Simulation summary

Compound & Space group & System & Theory & Remark & Mean radial shift ⟨Δr⟩ of the defect's first neighbours (negative if inward) [Å] & Maximum atomic displacement in the host lattice [Å] \\
\hline
intermetallic MoCrAl & #107 & neutral missing molybdenum atom (v_Mo), 27-site supercell & PBE & doubtful & -0.031 & 0.147 \\
SnSi3Ge4 & Cm & neutral Sn vacancy, 32-atom cell & PBE & - & -0.318 & 0.461 \\